{"compound": "a shorted capacitor of tetragonal (P4mm) BaTiO3 (001) between Ni-ended NiAl(001) electrodes", "system": "17 cation planes thick, ending in BaO, CsCl-type NiAl strained to fit the film, abrupt single-domain model", "method": "spin-polarized r²SCAN+rVV10 on geometries relaxed without spin", "remark": "the same calculation in r2SCAN+rVV10 missed its lab check; includes any change in the interface's bonding", "electron barrier with polarization pointing away from the electrode minus that with it pointing toward the electrode [eV]": 0.27}
{"compound": "a shorted capacitor of polar (Pca21) Hf0.5Zr0.5O2 (001) between Ti-ended TiN(111) electrodes", "system": "8 cation planes thick, ordered alloy, rock-salt TiN strained to fit the film, abrupt single-domain model, polarization counted from cubic fluorite, with 1/6 O added for each outermost cation at its top interface, at the bottom electrode", "method": "PBEsol on r²SCAN+rVV10 geometries", "remark": "the same calculation in r2SCAN+rVV10 missed its lab check; sensitive to spin; includes any change in the interface's bonding", "electron barrier with polarization pointing away from the electrode minus that with it pointing toward the electrode [eV]": 0.26}
{"compound": "ferroelectric Pca2_1 Hf₀.₅Zr₀.₅O₂(001) film sandwiched between W(110) electrodes under short-circuit conditions", "system": "8 cation planes thick, ordered alloy, bcc W strained to fit the film, abrupt single-domain model, polarization counted from cubic fluorite, with 1/2 O removed and 1/2 F added for each outermost cation at its top interface, at the top electrode", "method": "PBEsol on r²SCAN+rVV10 geometries", "remark": "the same calculation in r2SCAN+rVV10 missed its lab check; includes any change in the interface's bonding", "electron barrier with polarization pointing away from the electrode minus that with it pointing toward the electrode [eV]": -0.33}
{"compound": "a shorted capacitor of tetragonal (P4mm) PbTiO3 (001) between Pt(001) electrodes", "system": "17 cation planes thick, ending in PbO, fcc Pt strained to fit the film, abrupt single-domain model, with Sr in place of all the outermost cations at its top interface, at the bottom electrode", "method": "PBEsol with a finer k-mesh on r²SCAN+rVV10 geometries", "remark": "the same calculation in r2SCAN+rVV10 missed its lab check; carriers spilled into the film in r2SCAN+rVV10, so barriers and fields reflect a pinned band edge, not the interface; includes any change in the interface's bonding", "electron barrier with polarization pointing away from the electrode minus that with it pointing toward the electrode [eV]": 0.22}
{"compound": "wurtzite Al₀.₆₇Sc₀.₃₃N(0001) capacitor with short-circuited Pt(111) electrodes", "system": "8 cation planes thick, ordered alloy with zigzag chains of the rarer cation, fcc Pt strained to fit the film, abrupt single-domain model, with 2/3 N added for each outermost cation at its top interface, at the top electrode", "method": "TASK on r²SCAN+rVV10 geometries", "remark": "the same calculation in r2SCAN+rVV10 missed its lab check; an electrode reconstructed; includes any change in the interface's bonding", "electron barrier with polarization pointing away from the electrode minus that with it pointing toward the electrode [eV]": 0.11}
{"compound": "zero-bias junction of w-Al₀.₆₇Sc₀.₃₃N(0001) with Rh-terminated RhAl(001) on both sides", "system": "thickness 8 cation layers, zigzag-chain ordering of the minority cation, RhAl in the CsCl structure strained to the film's in-plane lattice, single domain, abrupt interfaces", "method": "PBEsol with a finer k-mesh on r²SCAN+rVV10 geometries", "remark": "the same calculation in r2SCAN+rVV10 missed its lab check; the electrode is strained by up to 5.3%; includes any change in the interface's bonding", "electron barrier with polarization pointing away from the electrode minus that with it pointing toward the electrode [eV]": 0.84}
{"compound": "shorted capacitor of wurtzite Al0.67Sc0.33N (0001) on Ti-ended TiN(111) and under Al(111)", "system": "8 cation planes thick, ordered alloy with zigzag chains of the rarer cation, rock-salt TiN and fcc Al strained to fit the film, abrupt single-domain model, at the bottom electrode", "method": "PBEsol on r²SCAN+rVV10 geometries", "remark": "the same calculation in r2SCAN+rVV10 missed its lab check; the bottom electrode is strained by up to 5.6%; an electrode reconstructed; includes any change in the interface's bonding", "electron barrier with polarization pointing away from the electrode minus that with it pointing toward the electrode [eV]": -1.07}
{"compound": "shorted MIM structure with TiC(001) plates and a (001)-oriented P4mm BaTiO₃ insulator", "system": "16 cation planes thick, ending in TiO2 below and BaO above, rock-salt TiC strained to fit the film, abrupt single-domain model, at the top electrode", "method": "PBEsol with a finer k-mesh on r²SCAN+rVV10 geometries", "remark": "the same calculation in r2SCAN+rVV10 missed its lab check; the electrode is strained by up to 8.2%; a band edge may be pinned at the Fermi level; sensitive to the k-mesh; carriers spilled into the film in r2SCAN+rVV10, so barriers and fields reflect a pinned band edge, not the interface; includes any change in the interface's bonding", "electron barrier with polarization pointing away from the electrode minus that with it pointing toward the electrode [eV]": -0.31}
{"compound": "MFM capacitor of tetragonal (P4mm) KNbO₃ (001) with its Co-terminated CoAl(001) top and bottom electrodes shorted", "system": "17-cation-layer film, KO termination, CsCl-structured CoAl strained to the film lattice, abrupt monodomain model", "method": "RPBE on r²SCAN+rVV10 geometries", "remark": "the same calculation in r2SCAN+rVV10 missed its lab check; sensitive to spin; carriers spilled into the film in r2SCAN+rVV10, so barriers and fields reflect a pinned band edge, not the interface; includes any change in the interface's bonding", "electron barrier with polarization pointing away from the electrode minus that with it pointing toward the electrode [eV]": 0.68}
{"compound": "zero-bias junction of w-Al₀.₇₅Sc₀.₂₅N(0001) with Si-terminated CoSi₂(111) on both sides", "system": "8 cation planes thick, ordered alloy with zigzag chains of the rarer cation, fluorite-type CoSi2 strained to fit the film, abrupt single-domain model", "method": "r²SCAN+rVV10", "remark": "this method missed its lab check; an electrode reconstructed; includes any change in the interface's bonding", "electron barrier with polarization pointing away from the electrode minus that with it pointing toward the electrode [eV]": -0.48, "electron barrier for polarization away from the electrode minus that for polarization toward it, with the difference scaled to a thick film [eV]": -0.47, "λ_eff [Å]": -0.018}
{"compound": "shorted ZrO₂-based FeCAP (Pca21 phase, (111) orientation) with VN(111) electrodes terminated by nitrogen", "system": "d = 6 cation planes, B1-phase VN strained to be commensurate with the film, one domain, abrupt junctions, P referred to the cubic fluorite parent phase", "method": "RPBE on r²SCAN+rVV10 geometries", "remark": "the same calculation in r2SCAN+rVV10 missed its lab check; the electrode is strained by up to 6.5%; an electrode reconstructed; includes any change in the interface's bonding", "electron barrier with polarization pointing away from the electrode minus that with it pointing toward the electrode [eV]": -0.35}
{"compound": "orthorhombic (Pca2_1) HfO₂(001) ferroelectric capacitor with V-terminated VN(111) electrodes at zero bias", "system": "d = 8 cation planes, B1-phase VN strained to be commensurate with the film, one domain, abrupt junctions, P referred to the cubic fluorite parent phase", "method": "LDA on r²SCAN+rVV10 geometries", "remark": "the same calculation in r2SCAN+rVV10 missed its lab check; includes any change in the interface's bonding", "electron barrier with polarization pointing away from the electrode minus that with it pointing toward the electrode [eV]": -0.31}